When Hf incorporated on the Si sublattice complexed with the O vacancy in α-quartz silica in P3_221, trigonal (charge +1, spin 1/2, about C1 symmetry, nucleus: O with 2 Si at 1.59 to 1.65 Å, 1.59 Å from the atom with the most spin) is calculated with DFT-HSE06 (remark: this charge is never the stable one), the Fermi contact hyperfine coupling a_iso of ¹⁷O is -57.0 MHz, the ¹⁷O axial hyperfine parameter b with A∥ = a + 2b is -12.6 MHz, the electric quadrupole interaction constant eQV_zz/h of O-17 is -5.17 MHz, the η_EFG is 0.14, the site spin magnetisation (Voronoi-cell integration) is 0.078 electrons and the atomic s spin population ρs (PAW sphere) is 0.007 electrons.

We ran PBEsol on HSE06 geometries on Ni incorporated on the Hf sublattice in monoclinic hafnium oxide in P2_1/c, monoclinic (charge +2, spin 1, about C1 symmetry, nucleus: O with 3 Hf at 2.02 to 2.18 Å, 2.76 Å from the atom with the most spin) (remark: a lower, rearranged state exists) and found that its Fermi contact hyperfine coupling a_iso of ¹⁷O is -3.34 MHz, its ¹⁷O axial hyperfine parameter b with A∥ = a + 2b is -6.59 MHz and its site spin magnetisation (Voronoi-cell integration) is 0.086 electrons.